{"formula": "amorphous indium gallium zinc oxide with an atomic ratio of In:Ga:Zn = 2:3:1", "case": "O atom (bonded to 2 In and 1 Ga at 1.87 to 2.20 Å), defect-free, melt-quenched sample 1", "xc": "HSE06 on r²SCAN geometries", "remark": "such values missed their lab check; a learned potential made the glass", "¹⁷O quadrupolar coupling constant C_Q [MHz]": 5.54}
{"formula": "amorphous indium gallium zinc oxide with an atomic ratio of In:Ga:Zn = 2:1:1", "case": "O atom (bonded to 3 Ga; to 2 Ga and 1 Zn without the defect; 2.82 Å from the defect) at interstitial H (charge +1; as a hydroxyl; nearest metals Ga at 2.3 Å, In at 2.4 Å, Ga at 2.5 Å, Ga at 2.8 Å and In at 3.0 Å)", "xc": "DFT (r2SCAN)", "remark": "such values missed their lab check; a learned potential made the glass", "¹⁷O quadrupolar coupling constant C_Q [MHz]": 4.92, "EFG asymmetry parameter η": 0.12}
{"formula": "amorphous InGaZnO4", "case": "O atom (bonded to 1 Ga and 2 Zn; to 1 In, 1 Ga and 2 Zn without the defect; 3.03 Å from the defect) at interstitial H (charge -1; as H on metal; nearest metals Zn at 1.7 Å, Zn at 1.7 Å, Ga at 2.2 Å, In at 2.8 Å and In at 3.0 Å)", "xc": "DFT (r2SCAN)", "remark": "such values missed their lab check; a learned potential made the glass; usually not the lowest form at this charge; the sign means little, as η is near 1", "¹⁷O quadrupolar coupling constant C_Q [MHz]": 3.35, "EFG asymmetry parameter η": 0.93}
{"formula": "amorphous indium gallium zinc oxide with an atomic ratio of In:Ga:Zn = 5:1:6", "case": "O atom (bonded to 3 In at 2.03 to 2.09 Å), defect-free, melt-quenched sample 4", "xc": "HSE06 on r²SCAN geometries", "remark": "such values missed their lab check; a learned potential made the glass", "¹⁷O quadrupolar coupling constant C_Q [MHz]": 3.75}
{"formula": "amorphous In-Ga mixed oxide with a molar In-to-Ga ratio of 1:5", "case": "O atom (bonded to 1 In and 2 Ga; 2.64 Å from the defect) at an O vacancy holding one H (charge -1; as H on metal; the missing O was bonded to 3 Ga; nearest metals Ga at 2.1 Å, Ga at 2.2 Å, Ga at 2.3 Å, Ga at 3.1 Å and Ga at 3.7 Å)", "xc": "HSE06 on r²SCAN geometries", "remark": "such values missed their lab check; a learned potential made the glass; metals trap two of the electrons, and in HSE06 such forms are almost never as stable as charge +1; includes a lasting rearrangement of the glass", "¹⁷O quadrupolar coupling constant C_Q [MHz]": 6.98}
{"formula": "amorphous In-Ga oxide (In:Ga = 1:1)", "case": "O atom (bonded to 1 In and 2 Ga; to 3 Ga without the defect; 3.03 Å from the defect) at interstitial H (charge +1; as a hydroxyl; nearest metals Ga at 2.4 Å, In at 2.7 Å, In at 2.8 Å, Ga at 3.1 Å and Ga at 3.3 Å)", "xc": "DFT (r2SCAN)", "remark": "such values missed their lab check; a learned potential made the glass", "¹⁷O quadrupolar coupling constant C_Q [MHz]": 3.23, "EFG asymmetry parameter η": 0.58}
{"formula": "amorphous indium gallium zinc oxide with an atomic ratio of In:Ga:Zn = 2:1:2", "case": "O atom (bonded to 2 In and 2 Zn; 2.90 Å from the defect) at an O vacancy holding one H (charge +1; as H on metal; the missing O was bonded to 3 In; nearest metals In at 2.1 Å, In at 2.1 Å, In at 2.6 Å, In at 3.3 Å and Zn at 3.5 Å)", "xc": "LAK on r²SCAN geometries", "remark": "such values missed their lab check; a learned potential made the glass", "¹⁷O quadrupolar coupling constant C_Q [MHz]": -1.83}
{"formula": "amorphous Ga-Zn oxide (Ga:Zn = 1:1)", "case": "O atom (bonded to 2 Ga and 1 Zn at 1.82 to 1.93 Å), defect-free, quenched sample 1", "xc": "r²SCAN with semicore states", "remark": "such values missed their lab check; a learned potential made the glass", "¹⁷O quadrupolar coupling constant C_Q [MHz]": 5.46}
{"formula": "amorphous indium gallium zinc oxide with an atomic ratio of In:Ga:Zn = 1:1:4", "case": "O atom (bonded to 4 Zn at 1.93 to 2.04 Å), defect-free, melt-quenched sample 4", "xc": "HSE06 on r²SCAN geometries", "remark": "such values missed their lab check; a learned potential made the glass; the sign means little, as η is near 1", "¹⁷O quadrupolar coupling constant C_Q [MHz]": 2.21}
{"formula": "amorphous In-Ga-Zn oxide (In:Ga:Zn = 3:1:2)", "case": "O atom (bonded to 2 In, 1 Ga and 1 Zn at 1.88 to 2.31 Å), defect-free, quenched sample 3", "xc": "LAK on r²SCAN geometries", "remark": "such values missed their lab check; a learned potential made the glass", "¹⁷O quadrupolar coupling constant C_Q [MHz]": 2.87}
{"formula": "amorphous indium gallium zinc oxide with an atomic ratio of In:Ga:Zn = 1:1:2", "case": "O atom (bonded to 1 In, 1 Ga and 1 Zn at 1.83 to 2.07 Å), defect-free, melt-quenched sample 5", "xc": "LAK on r²SCAN geometries", "remark": "such values missed their lab check; a learned potential made the glass", "¹⁷O quadrupolar coupling constant C_Q [MHz]": 5.31}
{"formula": "amorphous In-Ga-Zn oxide (In:Ga:Zn = 1:4:1)", "case": "O atom (bonded to 1 In, 1 Ga and 2 Zn; 3.96 Å from the defect) at interstitial H (charge +1; as a hydroxyl; nearest metals Ga at 2.5 Å, Zn at 2.5 Å, In at 3.0 Å, Ga at 3.4 Å and In at 3.4 Å)", "xc": "DFT (r2SCAN)", "remark": "such values missed their lab check; a learned potential made the glass", "¹⁷O quadrupolar coupling constant C_Q [MHz]": -1.39, "EFG asymmetry parameter η": 0.66}
{"formula": "amorphous In-Ga mixed oxide with a molar In-to-Ga ratio of 2:1", "case": "O atom (bonded to 1 In and 2 Ga at 1.85 to 2.21 Å), defect-free, melt-quenched sample 1", "xc": "LAK on r²SCAN geometries", "remark": "such values missed their lab check; a learned potential made the glass", "¹⁷O quadrupolar coupling constant C_Q [MHz]": 5.19}
{"formula": "amorphous indium gallium zinc oxide with an atomic ratio of In:Ga:Zn = 1:3:2", "case": "O atom (bonded to 2 Ga and 2 Zn at 1.89 to 2.19 Å), defect-free, melt-quenched sample 5", "xc": "LAK on r²SCAN geometries", "remark": "such values missed their lab check; a learned potential made the glass; the sign means little, as η is near 1", "¹⁷O quadrupolar coupling constant C_Q [MHz]": -1.59}
{"formula": "amorphous indium gallium zinc oxide with an atomic ratio of In:Ga:Zn = 3:1:1", "case": "O atom (bonded to 2 In and 2 Zn at 1.93 to 2.19 Å), defect-free, melt-quenched sample 3", "xc": "LAK on r²SCAN geometries", "remark": "such values missed their lab check; a learned potential made the glass", "¹⁷O quadrupolar coupling constant C_Q [MHz]": -2.20}
{"formula": "amorphous indium gallium zinc oxide with an atomic ratio of In:Ga:Zn = 4:1:1", "case": "O atom (bonded to 4 In; 3.01 Å from the defect) at an O vacancy holding one H (charge +1; as H on metal; the missing O was bonded to 3 In and 1 Ga; nearest metals In at 2.1 Å, Ga at 2.2 Å, In at 2.3 Å, In at 2.7 Å and Zn at 3.0 Å)", "xc": "HSE06 on r²SCAN geometries", "remark": "such values missed their lab check; a learned potential made the glass", "¹⁷O quadrupolar coupling constant C_Q [MHz]": 3.18}
{"formula": "amorphous In-Ga-Zn oxide (In:Ga:Zn = 1:2:1)", "case": "O atom (bonded to 2 In and 1 Ga at 1.90 to 2.18 Å), defect-free, quenched sample 2", "xc": "LAK on r²SCAN geometries", "remark": "such values missed their lab check; a learned potential made the glass", "¹⁷O quadrupolar coupling constant C_Q [MHz]": 3.55}
{"formula": "amorphous indium gallium zinc oxide with an atomic ratio of In:Ga:Zn = 5:1:3", "case": "O atom (bonded to 4 In; 2.54 Å from the defect) at an O vacancy holding two H (charge +2; as one H on metal and a hydroxyl; the missing O was bonded to 3 In and 1 Zn; nearest metals In at 2.0 Å, In at 2.5 Å, In at 2.6 Å, Zn at 2.6 Å and In at 3.6 Å)", "xc": "DFT (r2SCAN)", "remark": "such values missed their lab check; a learned potential made the glass", "¹⁷O quadrupolar coupling constant C_Q [MHz]": 3.29, "EFG asymmetry parameter η": 0.59}
{"formula": "amorphous In-Zn mixed oxide with a molar In-to-Zn ratio of 1:2", "case": "O atom (bonded to 3 In and 1 Zn; 2.45 Å from the defect) at interstitial H (charge -1; as H on metal; nearest metals Zn at 1.6 Å, In at 2.3 Å, In at 2.5 Å, Zn at 2.8 Å and In at 3.1 Å)", "xc": "HSE06 on r²SCAN geometries", "remark": "such values missed their lab check; a learned potential made the glass; the structure isn't a minimum in HSE06; usually not the lowest form at this charge; includes a lasting rearrangement of the glass", "¹⁷O quadrupolar coupling constant C_Q [MHz]": 1.92}
{"formula": "amorphous In-Zn oxide (In:Zn = 1:1)", "case": "O atom (bonded to 1 In and 4 Zn; 2.67 Å from the defect) at interstitial H (charge -1; as a hydroxyl; nearest metals Zn at 2.5 Å, Zn at 2.5 Å, Zn at 2.6 Å, In at 2.6 Å and In at 2.6 Å)", "xc": "HSE06 on r²SCAN geometries", "remark": "such values missed their lab check; a learned potential made the glass; metals trap two of the electrons, and in HSE06 such forms are almost never as stable as charge +1", "¹⁷O quadrupolar coupling constant C_Q [MHz]": 3.26}
{"formula": "amorphous In-Ga-Zn oxide (In:Ga:Zn = 2:1:3)", "case": "O atom (bonded to 1 In and 3 Zn; 2.93 Å from the defect) at interstitial H (charge -1; as H on metal; nearest metals Zn at 1.7 Å, In at 2.0 Å, Zn at 3.0 Å, In at 3.0 Å and Zn at 3.5 Å)", "xc": "DFT (r2SCAN)", "remark": "such values missed their lab check; a learned potential made the glass; usually not the lowest form at this charge; the sign means little, as η is near 1", "¹⁷O quadrupolar coupling constant C_Q [MHz]": -2.63, "EFG asymmetry parameter η": 0.92}
{"formula": "amorphous indium gallium zinc oxide with an atomic ratio of In:Ga:Zn = 4:2:3", "case": "O atom (bonded to 3 In and 1 Ga at 1.84 to 2.39 Å), defect-free, melt-quenched sample 1", "xc": "r²SCAN with semicore states", "remark": "such values missed their lab check; a learned potential made the glass", "¹⁷O quadrupolar coupling constant C_Q [MHz]": -2.67}
{"formula": "amorphous indium gallium zinc oxide with an atomic ratio of In:Ga:Zn = 1:3:6", "case": "O atom (bonded to 1 Ga and 4 Zn at 1.84 to 2.49 Å), defect-free, melt-quenched sample 2", "xc": "DFT (r2SCAN)", "remark": "such values missed their lab check; a learned potential made the glass; the sign means little, as η is near 1", "¹⁷O quadrupolar coupling constant C_Q [MHz]": 2.68, "EFG asymmetry parameter η": 0.96}
{"formula": "amorphous Ga2O3", "case": "O atom (bonded to 3 Ga; 3.76 Å from the defect) at interstitial H (charge -1; as H on metal; nearest metals Ga at 1.5 Å, Ga at 1.9 Å, Ga at 2.9 Å, Ga at 3.2 Å and Ga at 3.3 Å)", "xc": "LAK on r²SCAN geometries", "remark": "such values missed their lab check; a learned potential made the glass; usually not the lowest form at this charge", "¹⁷O quadrupolar coupling constant C_Q [MHz]": 5.97}
{"formula": "amorphous Ga-Zn mixed oxide with a molar Ga-to-Zn ratio of 1:5", "case": "O atom (of a hydroxyl; neighbours Zn at 1.98 Å (which has 4 O), Zn at 2.02 Å (4 O), Zn at 2.06 Å (4 O); H at 0.970 Å; 0.97 Å from the defect) at interstitial H (charge -1; as a hydroxyl; nearest metals Zn at 2.5 Å, Zn at 2.5 Å, Zn at 2.6 Å, Zn at 2.6 Å and Zn at 3.1 Å)", "xc": "LAK on r²SCAN geometries", "remark": "such values missed their lab check; a learned potential made the glass; metals trap two of the electrons, and in HSE06 such forms are almost never as stable as charge +1; includes a lasting rearrangement of the glass", "¹⁷O quadrupolar coupling constant C_Q [MHz]": -7.03, "EFG asymmetry parameter η": 0.27}